When an In substitutional on Al in aluminium nitride (AlN) (P4_2/mnm) (1-in-32 replacement) is calculated with HSE, the ΔE_sub is 3.74 eV.

We ran mBEEF on a Cd substitutional on Sb in LaSn2Sb (P4/mmm) (1-in-8 replacement) (remark: doubtful: it includes the strain energy of another functional's geometry) and found that its ΔE_sub is 0.24 eV.

When a Mn substitutional on Ti (next to 4 Bi and 8 Ti) in Ti7Bi (I4/mmm) (1-in-28 replacement) is calculated with GGA-PBEsol (remark: doubtful: it relaxed to a cell whose proportions differ from the given one's by over 8%), the ΔE_sub is 0.59 eV.

We ran mBEEF on an Al substitutional on Ge (site 1 of 3) in GeSiCSn (Cm) (1-in-6 replacement) (remark: doubtful: it includes the strain energy of another functional's geometry) and found that its ΔE_sub is 0.76 eV.

When a Ga substitutional on Al in antiperovskite La3AlN (1-in-8 replacement) is calculated with GGA-PBEsol, the ΔE_sub is -0.35 eV.

When a Bi substitutional on Ge (site 2 of 2) in La5Ge2Te (Fmmm) (1-in-8 replacement) is calculated with MACE-MPA-0 (machine-learned potential), the ΔE_sub is 0.06 eV.

When an As substitutional on Ge in CrCoGe (P6_3/mmc) (1-in-12 replacement) is calculated with HSE (remark: doubtful: it includes the strain energy of another functional's geometry), the ΔE_sub is -0.38 eV.

When an Ir substitutional on W in tungsten hemiboride (W2B) (I4/mcm) (1-in-16 replacement) is calculated with OFR2 (remark: doubtful: it includes the strain energy of another functional's geometry), the ΔE_sub is 0.30 eV.

When Rh substituting for Co in HfIrCoIn (F-43m) (1 in 8) is calculated with GGA-PBEsol, the ΔE_sub is -0.93 eV.

When P substituting for B in LuFe4B (P6/mmm) (1 in 6) is calculated with r²SCAN (remark: doubtful), the ΔE_sub is -0.42 eV.

When a Ni substitutional on Pd (site 2 of 3) in Pd3Bi2S2 (C2/m) (1-in-12 replacement) is calculated with PET-OMat-S (machine-learned potential), the ΔE_sub is 0.17 eV.

When a Fe substitutional on Cr (12-fold site) in Cr23C6 (Fm-3m) (1-in-23 replacement) is calculated with DFT-LDA (remark: doubtful: it includes the strain energy of another functional's geometry), the ΔE_sub is -0.81 eV.

We ran vdW-DF2 on an Al substitutional on Cd in Ca2CdAsSb (Cmc2_1) (1-in-6 replacement) (remark: doubtful) and found that its ΔE_sub is 0.22 eV.

We ran PET-OMat-S (machine-learned potential) on a Mn substitutional on Fe (next to 4 B, 8 Co, 1 Fe and 2 Ni) in Fe3Co4NiB4 (Cmm2) (1-in-9 replacement) and found that its ΔE_sub is -0.06 eV.

When an Au substitutional on Nb in A15 niobium stannide (1-in-24 replacement) is calculated with vdW-DF (remark: doubtful: it includes the strain energy of another functional's geometry), the ΔE_sub is 0.05 eV.

When a Ca substitutional on Mo in Cr3Si-type trimolybdenum silicide (1-in-24 replacement) is calculated with GGA-PBEsol, the ΔE_sub is 2.70 eV.

When Br substituting for S (site 3 of 6) in Sn2S3Te (P3m1) (1 in 18) is calculated with HSE06+D3(BJ), the ΔE_sub is 0.32 eV.

When a Bi substitutional on In (next to 2 In and 10 Sr) in Sr7In3O2 (P2/m) (1-in-6 replacement) is calculated with PET-MAD-S 1.6 (machine-learned potential), the ΔE_sub is -1.02 eV.

We ran r²SCAN on a Mn substitutional on Ta in double perovskite strontium aluminum tantalate (1-in-4 replacement) and found that its ΔE_sub is 6.36 eV.

We ran SOGGA on a Fe substitutional on Mn (15-fold site) in Mn5Si3 (P6_3/mcm) (1-in-20 replacement) (remark: doubtful: it includes the strain energy of another functional's geometry) and found that its ΔE_sub is 0.07 eV.

We ran PET-OMat-S (machine-learned potential) on a Sn substitutional on Ga (4-fold site) in La2Au4AgGa3 (C222) (1-in-9 replacement) and found that its ΔE_sub is -0.24 eV.

When a Pb substitutional on Nb in niobium(II) sulfide (NbS) (P-3m1) (1-in-18 replacement) is calculated with GGA-PBEsol, the ΔE_sub is 3.90 eV.

When an Y substitutional on La in La2Ru3Co (R-3m) (1-in-8 replacement) is calculated with r²SCAN, the ΔE_sub is -0.38 eV.

When Ga substituting for Sn in Sr2SnO4 (Cmce) (1 in 4) is calculated with r2SCAN+rVV10, the ΔE_sub is 1.64 eV.